Simulation summary

rev-vdW-DF2 run on PbO (Pmn21), on the lattice of SnO finished: frequency of the lowest Γ-point optical mode (negative values denote imaginary frequencies) = 61.63 cm⁻¹
PBEsol run on orthorhombic Cd1 Se1 Te1 Zn1 (Pmm2), -2.4% (100) biaxial strain finished: frequency of the lowest Γ-point optical mode (negative values denote imaginary frequencies) = 41.39 cm⁻¹
vdW-DF-cx run on cubic TiO2 (Fm-3m) finished: frequency of the lowest Γ-point optical mode (negative values denote imaginary frequencies) = 114.7 cm⁻¹
LDA run on tetragonal Ge2 Se1 Te1 (P4/mmm), at 1.5 GPa finished: frequency of the lowest Γ-point optical mode (negative values denote imaginary frequencies) = -104.4 cm⁻¹
PBE+D3(BJ) run on lithium formate monohydrate (LiCH3O3), -1% (001) biaxial strain finished: frequency of the lowest Γ-point optical mode (negative values denote imaginary frequencies) = 51.12 cm⁻¹
RPBE run on tetragonal Ru1 W1 (P4/mmm) finished: frequency of the lowest Γ-point optical mode (negative values denote imaginary frequencies) = 133.7 cm⁻¹
PBEsol run on monoclinic Li2CO3, +0.8% (001) biaxial strain finished: frequency of the lowest Γ-point optical mode (negative values denote imaginary frequencies) = 94.02 cm⁻¹, ε_∞ (isotropic average) = 2.456, isotropically averaged refractive index n(λ → ∞) = 1.567; vs expt.: unstrained Li2CO3 (monoclinic, C2/c): refractive index 1.43 (at 589 nm, lower of two listed values)
GFN1-xTB (tight binding) run on ZB InP, under uniaxial strain of -1.5% in the [110] direction finished: frequency of the lowest Γ-point optical mode (negative values denote imaginary frequencies) = 334.2 cm⁻¹